DFT results

Calculations on sulvanite-type Cu3TaSe4 [P-43m] with r²SCAN+D4 yield a volume per atom of 22.3 Å^3/atom.